Compound, Space group, Case, Theory, Remark, Result
bixbyite indium oxide, -, "complex formed by a vacant indium site and molybdenum on the indium site, charge +1, spin 1/2, on the In site with 6 O at a mean 2.18 Å and the In site with 6 O at a mean 2.19 Å, about C1 symmetry, nucleus: In with 6 O at 2.11 to 2.22 Å, 2.16 Å from the atom with the most spin", PBEsol on HSE06 geometries, this charge is never the stable one, ¹¹⁵In nuclear quadrupole coupling constant -101 MHz; integrated spin magnetization in the atom's Voronoi volume -0.005 electrons
InGaZnO4, P2/m, "vanadium (V, which isn't a vacancy) on Ga's site, Ga and Zn ordered in rows, charge 0, spin 1, about Cs symmetry, nucleus: In with 6 O at 2.16 to 2.23 Å, 3.64 Å from the atom with the most spin", HSE06, -, ¹¹⁵In nuclear quadrupole coupling constant 190 MHz; electric field gradient asymmetry parameter 0.46; integrated spin magnetization in the atom's Voronoi volume 0.002 electrons; PAW-sphere s spin population of the atom 0.001 electrons; net p-electron spin within the atom's projector augmented-wave sphere 0.001 electrons